DFT results

formula & space group & case & functional & remark & valence band maximum below the vacuum level [eV] \\
\hline
SnGeSe2 & Pmc21 & sheet, 1 layer & GGA-PBE & doubtful & 4.7 \\
ordered Ga0.5Al0.5As & - & film with its surfaces parallel to the (11-20) planes, about 10 Å thick ({110} on the underlying cubic axes) & PBE0@PBE & - & 5.9 \\
antimony tribromide (SbBr3) & C2/m & 2D sheet, 2 layers & RPBE+D3 & - & 6.2 \\
Bi2Te2S & - & 2D sheet & GGA-PBEsol & - & 5.8 \\
Mo2TeS3 & Cm & sheet, 2 layers & vdW-DF & doubtful & 4.2 \\
tetragonal hafnium dioxide (100) surface & - & 3.6 Å film & HSE06@PBE & - & 7.4 \\
Li2TaNbO6 & R-3 & (11-20) surface, 10.4 Å film & GGA-PBEsol & doubtful: the cells may differ in a second way, such as a distortion that only some of them made, so their differences needn't come from the stated change & 6.8 \\
Bi2Sb2S3Te3 & Cm & sheet, 1 layer & PBE0@PBE & doubtful & 6.6 \\